[HSE06 on r²SCAN+rVV10 geometries] antiparallel bilayer of WSe2 in AbA CbC stacking, sites lettered from the bottom, anions in capitals (remark: not checked against measurements): zone-center VBM energy with the top-side vacuum level set to zero = -5.458 eV, wavefunction weight on layer 1 from the bottom at the valence band edge Ev = 50 %, wavefunction weight on layer 2 from the bottom at the valence band edge Ev = 50 %, conduction band minimum at K relative to the top vacuum level = -3.464 eV, contribution of layer 1 from the bottom to the conduction band minimum = 50 %, contribution of layer 2 from the bottom to the conduction band minimum = 50 %
[HSE06 on r²SCAN+rVV10 geometries] 0°-aligned H-MoTe₂ homobilayer with the top layer's anions over the bottom layer's cations (AbA BcB), at +1% biaxial strain, sites lettered from the bottom, anions in capitals (remark: not checked against measurements): zone-center VBM energy with the top-side vacuum level set to zero = -5.196 eV, wavefunction weight on layer 1 from the bottom at the valence band edge Ev = 47 %, wavefunction weight on layer 2 from the bottom at the valence band edge Ev = 53 %, conduction band minimum at K relative to the top vacuum level = -3.891 eV, contribution of layer 1 from the bottom to the conduction band minimum = 100 %, contribution of layer 2 from the bottom to the conduction band minimum = 0.00 %
[optB86b-vdW] 5-layer stack of BN in Ab Ba Ac Ca Ac stacking, sites lettered from the bottom, anions in capitals (remark: not checked against measurements): valence-band maximum (VBM) vs. vacuum above the slab = -5.861 eV, CBM vs. vacuum (top surface) = -1.755 eV